Computed values

| crystal | space group | theory | remark | result |
|---|---|---|---|---|
| NaTlO2 | R-3m | DFT (r2SCAN) | - | hole mass in the heaviest direction 8.34 mₑ; holes' distance to the next band at their edge 0.00 eV; electrons' least distance to the next band, among the states near their edge 4.69 eV; holes' least distance to the next band, among the states near their edge 0.00 eV |
| Tl<sub>2</sub>InCrI<sub>6</sub> | R-3 | DFT (r2SCAN) | - | hole mass in the heaviest direction 1.05 mₑ; density-of-states mass of the holes 1.80 mₑ; holes' distance to the next band at their edge 0.01 eV; holes' least distance to the next band, among the states near their edge 0.00 eV |
| rhombohedral Al<sub>4</sub>C<sub>3</sub> | - | r2SCAN+rVV10 | - | hole mass in the heaviest direction 6.31 mₑ; holes' distance to the next band at their edge 0.00 eV; electrons' least distance to the next band, among the states near their edge 1.10 eV; holes' least distance to the next band, among the states near their edge 0.00 eV; limited density-of-states mass of the electrons 0.97 mₑ |
| beta-KBiS<sub>2</sub> | - | r2SCAN+rVV10 | - | hole mass in the heaviest direction 16.87 mₑ; holes' distance to the next band at their edge 0.93 eV; electrons' least distance to the next band, among the states near their edge 1.32 eV; holes' least distance to the next band, among the states near their edge 0.59 eV; greatest mass of either carrier in any direction 16.87 mₑ |
| BaCuP | P213 | r2SCAN+rVV10 | - | hole mass in the heaviest direction 1.18 mₑ; holes' distance to the next band at their edge 0.00 eV; electrons' least distance to the next band, among the states near their edge 0.00 eV; holes' least distance to the next band, among the states near their edge 0.00 eV; complexity factor of the holes 10.9 |
| AlSiP<sub>3</sub> | Pnma | DFT (r2SCAN) | - | hole mass in the heaviest direction 4.49 mₑ; holes' distance to the next band at their edge 0.02 eV; electrons' least distance to the next band, among the states near their edge 0.00 eV; holes' least distance to the next band, among the states near their edge 0.00 eV; distance from the electrons' edge to the other spin's 0.00 eV; distance from the holes' edge to the other spin's 0.00 eV |
| sulvanite-type Cu<sub>3</sub>VSe<sub>4</sub> | - | DFT (r2SCAN) | - | hole mass in the heaviest direction 0.76 mₑ; holes' distance to the next band at their edge 0.00 eV; complexity factor of the electrons 2.9 |
| ordered Ge<sub>0.5</sub>Si<sub>2.5</sub>P<sub>2</sub> | Imm2 | DFT (r2SCAN) | - | hole mass in the heaviest direction 6.14 mₑ; holes' distance to the next band at their edge 0.81 eV; electrons' least distance to the next band, among the states near their edge 0.25 eV; holes' least distance to the next band, among the states near their edge 0.68 eV; distance from the electrons' edge to the other spin's 0.00 eV; distance from the holes' edge to the other spin's 0.00 eV |
| PbInI<sub>5</sub> | P4/n | r2SCAN+rVV10 | - | hole mass in the heaviest direction 5.90 mₑ; holes' distance to the next band at their edge 0.00 eV; electrons' least distance to the next band, among the states near their edge 0.03 eV; holes' least distance to the next band, among the states near their edge 0.00 eV; limited density-of-states mass of the electrons 1.58 mₑ |
| SrCu<sub>2</sub>O<sub>2</sub> | I4<sub>1</sub>/amd | DFT (r2SCAN) | - | hole mass in the heaviest direction 5.204 mₑ; holes' distance to the next band at their edge 0.00 eV |
| Sr2MgMoO6 | I4/m | DFT (r2SCAN) | - | hole mass in the heaviest direction 3.16 mₑ; holes' distance to the next band at their edge 0.27 eV; electrons' least distance to the next band, among the states near their edge 0.56 eV; holes' least distance to the next band, among the states near their edge 0.00 eV; distance from the electrons' edge to the other spin's 0.00 eV; distance from the holes' edge to the other spin's 0.00 eV |
| BaCd3Te4 | P3121 | r2SCAN+rVV10 | - | hole mass in the heaviest direction 3.03 mₑ; holes' distance to the next band at their edge 0.00 eV; electrons' least distance to the next band, among the states near their edge 0.10 eV; holes' least distance to the next band, among the states near their edge 0.00 eV; distance from the electrons' edge to the other spin's 0.00 eV; distance from the holes' edge to the other spin's 0.00 eV |
| GaGeTe | R-3m | r2SCAN+rVV10 | - | hole mass in the heaviest direction 0.75 mₑ; holes' distance to the next band at their edge 0.77 eV; electrons' least distance to the next band, among the states near their edge 0.59 eV; holes' least distance to the next band, among the states near their edge 0.67 eV; mean mass of the heavier carrier 0.23 mₑ; contrast between the electrons' and the holes' directions 8.8 |
| Na3As-type Na<sub>3</sub>P | - | DFT (r2SCAN) | - | hole mass in the heaviest direction 6.01 mₑ; holes' distance to the next band at their edge 0.00 eV; complexity factor of the holes 3.2 |
| NaBaBi | P-62m | r2SCAN+rVV10 | - | hole mass in the heaviest direction 0.87 mₑ; holes' distance to the next band at their edge 0.24 eV; electrons' least distance to the next band, among the states near their edge 0.15 eV; holes' least distance to the next band, among the states near their edge 0.16 eV; mean mass of the heavier carrier 0.31 mₑ; contrast between the electrons' and the holes' directions 9.8 |
| BaCu<sub>2</sub>O<sub>2</sub> | I4<sub>1</sub>/amd | DFT (r2SCAN) | - | hole mass in the heaviest direction 4.26 mₑ; holes' distance to the next band at their edge 0.15 eV; mean mass of the heavier carrier 1.62 mₑ |
| KMn<sub>2</sub>AsS | I4mm | DFT (r2SCAN) | - | hole mass in the heaviest direction 40.25 mₑ; holes' distance to the next band at their edge 0.86 eV; electrons' least distance to the next band, among the states near their edge 0.04 eV; holes' least distance to the next band, among the states near their edge 0.58 eV |
| LuAgSe<sub>2</sub> | P-42<sub>1</sub>m | DFT (r2SCAN) | - | hole mass in the heaviest direction 0.59 mₑ; holes' distance to the next band at their edge 0.52 eV; electrons' least distance to the next band, among the states near their edge 0.12 eV; holes' least distance to the next band, among the states near their edge 0.40 eV |
| CrSBr | Pmmn | r2SCAN+rVV10 | - | hole mass in the heaviest direction 2.39 mₑ; holes' distance to the next band at their edge 0.50 eV; electrons' least distance to the next band, among the states near their edge 0.00 eV; holes' least distance to the next band, among the states near their edge 0.33 eV |
| 1T-Sc<sub>2</sub>CCl<sub>2</sub> | - | r2SCAN+D4 | or more | hole mass in the heaviest direction 50 mₑ |
| double perovskite Cs<sub>2</sub>AgSbCl<sub>6</sub> | Fm-3m | DFT (r2SCAN) | - | hole mass in the heaviest direction 0.479 mₑ; holes' distance to the next band at their edge 1.28 eV; greatest mass of either carrier in any direction 0.48 mₑ; greater of the two carriers' density-of-states masses 1.32 mₑ |
| ordered Sr<sub>0.5</sub>Ca<sub>0.5</sub>TeO<sub>3</sub> | P2<sub>1</sub>/c | DFT (r2SCAN) | - | hole mass in the heaviest direction 23.77 mₑ; holes' least distance to the next band, among the states near their edge 0.11 eV; mean mass of the heavier carrier 1.79 mₑ; ratio of the heavier carrier's mean mass to the lighter one's 1.06 |
| PdGeS<sub>3</sub> | C2/m | r2SCAN+rVV10 | - | hole mass in the heaviest direction 1.59 mₑ; holes' distance to the next band at their edge 0.22 eV; electrons' least distance to the next band, among the states near their edge 0.19 eV; holes' least distance to the next band, among the states near their edge 0.11 eV |
| CaMg3Te4 | R-3m | r2SCAN+rVV10 | - | hole mass in the heaviest direction 1.34 mₑ; holes' distance to the next band at their edge 0.13 eV; electrons' least distance to the next band, among the states near their edge 0.84 eV; holes' least distance to the next band, among the states near their edge 0.04 eV |
| CaBiSbO<sub>6</sub> | P312 | DFT (r2SCAN) | - | hole mass in the heaviest direction 9.61 mₑ; holes' distance to the next band at their edge 0.41 eV; electrons' least distance to the next band, among the states near their edge 3.33 eV; holes' least distance to the next band, among the states near their edge 0.12 eV |
| SbSeI | P3m1 | r2SCAN+rVV10 | - | hole mass in the heaviest direction 0.95 mₑ; holes' distance to the next band at their edge 1.07 eV; electrons' least distance to the next band, among the states near their edge 0.52 eV; holes' least distance to the next band, among the states near their edge 0.93 eV; mean mass of the heavier carrier 0.99 mₑ |
| NaHf<sub>2</sub>N<sub>3</sub> | Cmcm | DFT (r2SCAN) | or more | hole mass in the heaviest direction 50 mₑ |
| Li<sub>6</sub>Ca<sub>2</sub>MgO<sub>6</sub> | R-3 | DFT (r2SCAN) | - | hole mass in the heaviest direction 3.33 mₑ; holes' distance to the next band at their edge 0.00 eV; electrons' least distance to the next band, among the states near their edge 1.73 eV; holes' least distance to the next band, among the states near their edge 0.00 eV |
| Mn<sub>2</sub>SnS<sub>4</sub> | Cmmm | DFT (r2SCAN) | - | hole mass in the heaviest direction 1.29 mₑ; holes' distance to the next band at their edge 0.18 eV; electrons' least distance to the next band, among the states near their edge 1.66 eV; holes' least distance to the next band, among the states near their edge 0.08 eV |
| CuAlSi2As4 | I-4 | DFT (r2SCAN) | - | hole mass in the heaviest direction 0.43 mₑ; holes' distance to the next band at their edge 0.07 eV; electrons' least distance to the next band, among the states near their edge 0.04 eV; holes' least distance to the next band, among the states near their edge 0.02 eV; mean mass of the heavier carrier 0.41 mₑ |
| anti-Ruddlesden–Popper Ba<sub>4</sub>As<sub>2</sub>O | I4/mmm | r2SCAN+rVV10 | - | hole mass in the heaviest direction 1.97 mₑ; holes' distance to the next band at their edge 0.00 eV; electrons' least distance to the next band, among the states near their edge 0.51 eV; holes' least distance to the next band, among the states near their edge 0.00 eV; distance from the electrons' edge to the other spin's 0.00 eV; distance from the holes' edge to the other spin's 0.00 eV |
| Li<sub>14</sub>Cd<sub>4</sub>O<sub>9</sub> | C2/m | a calculation of effective masses (r2SCAN on HSE06's structure, without spin-orbit coupling) | or more | hole mass in the heaviest direction 50 mₑ |